Calculated properties

compound	space group	case	method	remark	result
HfO2	Pca21	Y on Hf's site next to a vacancy of O, in its lowest form at each charge	DD-r2SCAN	not checked against measurements	donor level (+/0) above Ev 4.24 eV; rate of change with pressure of ET − EV for the (+1/0) level -6 meV/GPa; pressure coefficient of the energy separation from the (+1/0) level up to the CBM 17 meV/GPa
Mg3CdTe4	P-43m	K on Cd's site, an ordered alloy	r2SCAN+rVV10 with HSE06 band edges + a polaron self-interaction correction	spin-orbit coupling matters here, and is left out; not converged with the cell's size; the host's gap may be too narrow; this method missed its lab check	acceptor level (0/-) above Ev 0.90 eV; acceptor level (0/-) below Ec 1.85 eV
W_i in amorphous Zr2Al2O7	-	ground-state site in each structural model, averaged over models	r2SCAN+rVV10 on r2SCAN geometries	not checked against measurements; a learned potential made the glass	transition level (6+/5+) above Ev 1.84 eV; transition level (5+/4+) above Ev 2.17 eV; transition level (4+/3+) above Ev 2.35 eV; triple donor level (3+/2+) above Ev 2.57 eV; double donor level (2+/+) above Ev 3.03 eV
ordered In0.25Al0.75As	P-43m	Pt-on-Al substitution, alloy with ordered site occupancies	DD-RSH-CAM	spin-orbit coupling matters here, and is left out; less sure for a partly filled d or f shell	donor level (+/0) above Ev 0.52 eV; donor level (+/0) below Ec 1.73 eV; acceptor level (0/-) above Ev 1.02 eV; acceptor level (0/-) below Ec 1.24 eV; double acceptor level (-/2-) above Ev 1.77 eV; double acceptor level (-/2-) below Ec 0.49 eV
wurtzite GaN	P63mc	Cd on Ga's site next to Ge on Ga's site, in its lowest form at each charge	DFT-HSE06	not checked against measurements	donor level (+/0) above Ev 0.15 eV; rate of change with pressure of ET − EV for the (+1/0) level -3 meV/GPa; pressure coefficient of the energy separation from the (+1/0) level up to the CBM 42 meV/GPa
HfZrO4	P-1	Pd on Hf's site, an ordered alloy	r2SCAN with HSE06 band edges	less sure for a partly filled d or f shell; a charge may not be stable; the host's gap may be too narrow	acceptor level (0/-) above Ev 2.44 eV; acceptor level (0/-) below Ec 2.94 eV; double acceptor level (-/2-) above Ev 2.54 eV; double acceptor level (-/2-) below Ec 2.84 eV
rhombohedral lanthanum aluminum oxide	-	C-on-La substitution	r2SCAN with HSE06 band edges	r2SCAN misplaces the host's 4f levels; a charge may not be stable; an unsure finite-size correction; the host's gap may be too narrow; this method missed its lab check	triple acceptor level (2-/3-) above Ev 5.22 eV; triple acceptor level (2-/3-) below Ec 0.09 eV
zinc-blende silicon carbide	-	C monovacancy, total magnetic moment 1 μB for q = +1 and 0 μB for q = 0	HISS	this method missed its lab check	donor level (+/0) above Ev 2.18 eV; donor level (+/0) below Ec 0.57 eV